compound, theory, work of separation per unit area [J/m²], minimum distance across the interface d_min [Å], interface dipole potential [eV]
Ba3As2O8(0001) [R-3m] covered by BaHfN2(001) [P4/nmm], r2SCAN+rVV10, 0.61, 2.83, 0.49
BiCuS2(001) [Pnma] covered by Ba2PdF6(100) [Cmce], r2SCAN+rVV10, 0.42, 2.09, -0.21